crystal; space group; method; result
monoclinic La4N2S3; #12; r²SCAN+rVV10; "mh* (10° from c*) 0.89 mₑ; hole eff. mass (b direction) 1.8 mₑ; hole effective mass mh* at 10° from [100] 8.7 mₑ"
8-manganese tetraphosphide; #15; r²SCAN shifted to the HSE06 gap; "nb(589 nm) 4.24; 589 nm refractive index along an indicatrix axis inclined at 19° to a 4.33; index of refraction at 589 nm for light polarized 14° from the c-axis 4.56"